First-principles data

Task: estimate the r2SCAN+rVV10 result for Cu substituting for Mo in 3R-molybdenum disulfide (space group R3m).
Answer: closest copper–sulfur distance, charge state -2 2.28 Å and Cu displacement from the ideal lattice site, charge state -2 0.57 Å